Compound; Symmetry; System; Method; Remark; Result
diamond-cubic Ge; Fd3̄m; bismuth–vacancy pair, at the measured lattice, charge 0, spin 1/2, about Cs symmetry, nucleus: Ge with 3 Ge at 2.47 to 2.50 Å, with the most spin, mean of 2 alike; r²SCAN on HSE06 geometries; "probably depends on the cell's size; sensitive to the k-mesh"; integrated spin magnetization in the atom's Voronoi volume 0.164 electrons
monoclinic HfO₂; P2₁/c; pair made of an oxygen self-interstitial and a substitutional niobium impurity at the hafnium site, charge 0, spin 1/2, about C1 symmetry, nucleus: Hf with 7 O at 2.05 to 2.26 Å, 3.12 Å from the atom with the most spin; r²SCAN on HSE06 geometries; this charge is never the stable one; integrated spin magnetization in the atom's Voronoi volume -0.007 electrons
wurtzite AlN; P6₃mc; substitutional ruthenium impurity at the aluminum site, charge 0, spin 1/2, about C1 symmetry, nucleus: Ru with 4 N at 2.01 to 2.10 Å, part of the defect and with the most spin; r²SCAN on HSE06 geometries; -; integrated spin magnetization in the atom's Voronoi volume 0.666 electrons
zinc-blende GaP; F-43m; O on P's site next to a vacancy of Ga, charge -1, spin 1/2, about C1 symmetry, nucleus: P with 3 Ga at 2.33 to 2.37 Å, with the most spin; HSE06; -; "integrated spin magnetization in the atom's Voronoi volume 0.403 electrons; s-projected spin magnetization within the atom's PAW sphere 0.029 electrons; p contribution to the site's PAW-sphere spin magnetisation 0.214 electrons; d-orbital spin population in the atom's PAW sphere -0.001 electrons"